We ran non-spin-polarized r²SCAN+rVV10//rev-vdW-DF2 on the reaction AlI3* → AlI2* + I* on Ni2Al3(10-11) (remark: the same calculation in rev-vdW-DF2 missed its lab check; these minima needn't be the lowest) and found that its forward reaction barrier relative to the local minimum directly before the TS is 0.326 eV and its reverse activation barrier from the local minimum immediately after the transition state is 0.189 eV. When the reaction Ti(CH3CH(CH3)OH)(NH)* → Ti(NH)* + CH3CH(CH3)OH* on TiN(100) is calculated with non-spin-polarized r²SCAN+rVV10//rev-vdW-DF2 (remark: the same calculation in rev-vdW-DF2 missed its lab check; these minima needn't be the lowest), the forward reaction barrier relative to the local minimum directly before the TS is 0.822 eV and the reverse activation barrier from the local minimum immediately after the transition state is 0.258 eV. We ran non-spin-polarized r²SCAN+rVV10//rev-vdW-DF2 on the reaction Si3H8* + F* → SiH3SiH2SiH2* + HF* on C49-TiSi2(021) (remark: the same calculation in rev-vdW-DF2 missed its lab check; these minima needn't be the lowest) and found that its forward reaction barrier relative to the local minimum directly before the TS is 1.207 eV and its reverse activation barrier from the local minimum immediately after the transition state is 1.661 eV.